Simulation summary

When Pb5Sn2Se7 (Immm) (Immm order with 29% unlike pairs) is calculated with HSE06 (remark: doubtful: it includes the strain energy of another functional's geometry), the relative energy vs. the Immm ordering with 43% heteroatomic pairs is -0.278 meV per atom.